Computed values

HfTi3N [Amm2] by r²SCAN -> crystallographic density Dx 7.148 g/cm3, mean NN distance 2.105 angstrom, a 3.105 angstrom, unit cell dimension b 6.961 angstrom, c-axis length 7.224 angstrom, average Ti nearest-neighbor distance 2.079 angstrom